Computed values

## OH-terminated α-cristobalite SiO₂(101) with 4.9 OH nm⁻² as single silanols, reaction O-H* + Si(OMe)4 + MeNH2 → O-Si(OMe)3* + MeOH + MeNH2 (first ligand exchange), A_cell = 1.63 nm²
transition-state theory on rev-vdW-DF2//r²SCAN+rVV10 results
remark: r2SCAN+rVV10 missed its lab check on barriers; the products lie above the transition state
base-10 log of the elementary-step rate constant, in s⁻¹, from the adsorbed initial state at 100 °C: 6.9
base-10 log of the elementary-step rate constant, in s⁻¹, from the adsorbed initial state at 200 °C: 8.0
base-10 log of the elementary-step rate constant, in s⁻¹, from the adsorbed initial state at 300 °C: 8.6
base-10 log of the elementary-step rate constant, in s⁻¹, from the adsorbed initial state at 400 °C: 9.1